Calculations on the Sn_{Pt} defect in L12 Mn3Pt (x_Sn = 25%) with r²SCAN yield a near-Fermi-level density of states (DOS, window half-width ≈ 0.4 eV) of 0.570 states/eV per atom, a spin polarisation near the Fermi level of -43.49 %, a total spin moment m_s of the cell of 48.16 Bohr magnetons and a largest atomic spin magnetic moment of 3.996 Bohr magnetons.

Calculations on the (001) surface of BiGaO3 [Pnma] (10.8 Å film) with SCAN+rVV10 (remark: doubtful: it includes the strain energy of another functional's geometry) yield a surface energy per unit area of 0.86 J/m².

With BEEF-vdW, we obtain for the Va_{Ga}^{×} defect (site 2 of 3) in HfFe6Ga6 [No. 71] (periodic cell with 26 atoms) a near-Fermi-level density of states (DOS, window half-width ≈ 0.4 eV) of 0.655 states/eV per atom, a spin polarisation near the Fermi level of -26.77 %, a total spin moment m_s of the cell of 22.7 Bohr magnetons and a largest atomic spin magnetic moment of 2.060 Bohr magnetons.

With GGA-PBEsol, we obtain for Ca2Pd6As3 [No. 189] a theoretical electronic band gap of 0.00 eV.

With HSE, we obtain for the Ni_{i}^{×} defect in Sc4RhNi2 [No. 166] (supercell size: 28 atoms, reference: pure elements) (remark: doubtful: it includes the strain energy of another functional's geometry) a ΔE_f of -0.99 eV.

With HISS, we obtain for YPt2Zn [P4/mmm] a near-Fermi-level density of states (DOS, window half-width ≈ 0.4 eV) of 0.180 states/eV per atom.

Calculations on the Va_{Sr}^{×} defect in SrScSb [No. 129] (supercell size: 24 atoms, reference: pure elements) with HSE (remark: doubtful: it includes the strain energy of another functional's geometry) yield a ΔE_f of 1.69 eV.

Calculations on the SrAgBiSe3 (0 1 0) surface [No. 11] (film 6.3 angstroms in thickness) with PET-MAD-S 1.6 (machine-learned potential) yield a surface energy per unit area of 0.63 J/m².

With GGA-PBEsol, we obtain for the Pt_{i}^{×} defect in Sr2Pt4Ga3As [No. 21] (supercell size: 30 atoms, reference: pure elements) a ΔE_f of 1.16 eV.

With HSE12s, we obtain for the PbCd2SeTe2 (0 1 0) surface [No. 8] (film 6.8 angstroms in thickness) an electron affinity (EA) of 3.57 eV.

Calculations on the Sc4TiO4Se4 (1 0 0) surface [No. 12] (film 6.6 angstroms in thickness) with HSE (remark: doubtful: it includes the strain energy of another functional's geometry) yield a surface energy per unit area of 0.92 J/m².

Calculations on the Va_{Zn}^{×} defect in MgCdZnSe3 [No. 156] (supercell size: 54 atoms, reference: pure elements) with r2SCAN+D3(BJ)-ATM (remark: doubtful: it includes the strain energy of another functional's geometry) yield a ΔE_f of 3.82 eV.

Calculations on Ca4Ga2N [No. 141] with GGA-PBEsol yield a near-Fermi-level density of states (DOS, window half-width ≈ 0.4 eV) of 0.381 states/eV per atom, a shear modulus (VRH average) of 34.01 GPa, a Young's modulus (Voigt–Reuss–Hill average) of 82.79 GPa, a C11 of 96.01 GPa, a C12 of 33.59 GPa and a C13 of 27.17 GPa.

With HSE, we obtain for the SnGeSiO6 (11-20) surface [No. 149] (film 7.2 angstroms in thickness) (remark: doubtful: the cells may differ in a second way, such as a distortion that only some of them made, so their differences needn't come from the stated change) an electron affinity (EA) of 5.11 eV.

Calculations on Cu5Co3Ni6 [No. 8] with GGA-PBEsol yield a net magnetization of 0.54 Bohr magnetons per atom.

With HSE, we obtain for the (11-20) surface of Y2CS [P63/mmc] (7.3 Å film) an electron affinity (EA) of 1.97 eV.